{"compound": "gaseous ZrCl2", "method": "ωB97M-V//PBE0-D3(BJ)", "remark": "a ground state's spin is unsure", "E(BS singlet) − E(triplet) [kJ mol⁻¹]": 8.9}
{"compound": "gaseous [Mo(OEt)5]2", "method": "ωB97M-V//PBE0-D3(BJ)", "remark": "a ground state's spin is unsure", "E(BS singlet) − E(triplet) [kJ mol⁻¹]": 0.1}
{"compound": "gaseous [MoCl5]2", "method": "ωB97M(2)//PBE0-D3(BJ)", "remark": "a ground state's spin is unsure", "E(BS singlet) − E(triplet) [kJ mol⁻¹]": 0.5}
{"compound": "gaseous MoF4", "method": "r2SCAN-D4//PBE0-D3(BJ)", "E(BS singlet) − E(triplet) [kJ mol⁻¹]": 45.6}
{"compound": "gaseous NiCl2(OMe2)", "method": "ωB97M(2)//PBE0-D3(BJ)", "E(BS singlet) − E(triplet) [kJ mol⁻¹]": 47.9}
{"compound": "gaseous NiHI", "method": "PBE0-D3(BJ)", "E(BS singlet) − E(triplet) [kJ mol⁻¹]": 46.2}
{"compound": "gaseous RhBr", "method": "PBE0-D3(BJ)", "remark": "spin-orbit coupling is treated only roughly", "E(BS singlet) − E(triplet) [kJ mol⁻¹]": 30.0}
{"compound": "gaseous Ni(tmeda)Cl2", "system": "tmeda: tetramethylethylenediamine", "method": "PBE0-D3(BJ)", "energy of the broken-symmetry singlet relative to the triplet [kJ/mol]": 69.0}
{"compound": "gaseous Ru(iPr-amd)2", "system": "iPr-amd: N,N'-diisopropylacetamidinato", "method": "ωB97M-V//PBE0-D3(BJ)", "E(BS singlet) − E(triplet) [kJ mol⁻¹]": 38.6}
{"compound": "gaseous PdCl2", "method": "ωB97M-V//PBE0-D3(BJ)", "remark": "spin-orbit coupling is treated only roughly", "E(BS singlet) − E(triplet) [kJ mol⁻¹]": 18.0}
{"compound": "gaseous Fe(allyl)2", "method": "PBE0-D3(BJ)", "E(BS singlet) − E(triplet) [kJ mol⁻¹]": 59.6}
{"compound": "gaseous RhF5", "method": "PBE0-D3(BJ)", "energy of the broken-symmetry singlet relative to the triplet [kJ/mol]": 24.1, "energy of the quintet relative to the triplet [kJ/mol]": 34.0}